compound	space group	system	theory	remark	result
TiZrPb2O6	R3m	Zn_i defect	DFT (r2SCAN)	-	nearest-neighbour Zn–O distance, charge state +2 2.01 Å; nearest-neighbour Zn–O distance, charge state +1 2.01 Å; nearest-neighbour Zn–O distance, charge state 0 2.06 Å
ceria (CeO2)	Fm-3m	Zn_Ce defect	DFT (r2SCAN)	-	nearest-neighbour Zn–O distance, charge state +4 1.93 Å; Δr(Zn) from the lattice site, q = +4 0.76 Å; nearest-neighbour Zn–O distance, charge state +3 1.97 Å; Δr(Zn) from the lattice site, q = +3 0.68 Å; nearest-neighbour Zn–O distance, charge state +2 1.97 Å; Δr(Zn) from the lattice site, q = +2 0.57 Å
ferroelectric TaLiO3	-	Zn_Ta defect	DD-RSH-CAM	this charge state isn't settled	nearest-neighbour Zn–O distance, charge state +3 1.86 Å; Δr(Zn) from the lattice site, q = +3 1.80 Å; nearest-neighbour Zn–O distance, charge state +2 1.84 Å; Δr(Zn) from the lattice site, q = +2 1.04 Å; nearest-neighbour Zn–O distance, charge state 0 1.90 Å; Δr(Zn) from the lattice site, q = 0 0.57 Å